Computed values

## hexagonal Fe₇C₃
r²SCAN results
mean Bader charge (Fe): 0.54 e
mean Bader charge (C): -1.26 e

## Ti4CuC3 (space group P63/mmc)
r²SCAN results
site moments (Cu): 0.05 μB

## La₂AuGaTe₅ (space group Cmc2₁, No. 36)
r2SCAN+rVV10 results
formation energy: -1.1 eV per atom

## La₂Ir₂Sn (space group C2/c, No. 15), Mössbauer signal from 193Ir nuclei
r²SCAN results
isomer shift against Ir metal (Ir): 1.33 mm/s

## CaAgTi(PO₄)₃ (space group R3c, No. 161)
r²SCAN results
mean Bader basin volume (Ag): 12.6 Å³
mean Bader basin volume (Ca): 13.2 Å³
mean Bader basin volume (Ti): 7.1 Å³
mean Bader basin volume (P): 2.9 Å³
mean Bader basin volume (O): 16.0 Å³

## Sr3Mg4In2 (space group C2/m)
r²SCAN results
volume: 31 Å³ per atom

## Y2Ru3RhSi4 (space group P-4m2)
r²SCAN results
resistivity times mean free path along worst axis: 17.3 ×10⁻¹⁶ Ω m²

## InGa₄Bi (space group P6/mmm, No. 191)
r²SCAN results
states at Fermi level with spin-orbit coupling: 0.42 per eV per atom

## CaLaRh₂Al₄ (space group Amm2, No. 38)
r²SCAN results
bulk modulus: 73 GPa

## Rb₄NaPu₃O₁₂ (space group C2/m, No. 12)
r2SCAN+U results
electrons per atom (filled shells, O 2p): 4.6
band centre from the valence band top (filled shells, O 2p): -2.60 eV

## BaAg₂GeSe₄ (space group I222, No. 23)
r2SCAN+rVV10 results
hole mass (along a): 0.32 m_e
hole mass (along b): 0.32 m_e
hole mass (along c): 0.61 m_e

## IrAl₂ (space group Cmcm, No. 63)
r²SCAN results
reflectance (450 nm): 37 %
reflectance (550 nm): 40 %
reflectance (633 nm): 42 %
reflectance (650 nm): 43 %